{"compound": "IrPd3B2", "space_group": "Pm", "method": "r2SCAN meta-GGA", "ρλ along the worst axis [×10⁻¹⁶ Ω m²]": 26.5}
{"compound": "RbCmO2", "space_group": "R-3m", "method": "r2SCAN shifted to the HSE06 gap", "static refractive index n(0)": 1.95, "electronic dielectric constant": 3.81, "refractive index n (λ = 589 nm)": 2.00, "Δn(λ → ∞)": 0.106, "optical anisotropy Δn (589 nm)": 0.122, "Abbe number (ν_d)": 26}